hydroxylated hexagonal La₂O₃(0001) at a coverage of 10.0 OH per nm², reaction O-TaCl4* + H2O → O-TaCl3(OH)* + HCl (co-reactant's ligand exchange; following O-H* + TaCl5 → O-TaCl4* + HCl; the grafted Ta is bonded to two O of the surface; one surface proton has also moved), surface supercell of 1.20 nm²
functional: r2SCAN+rVV10
Ta-O bond length of the newly formed bond in the product: 1.93 Å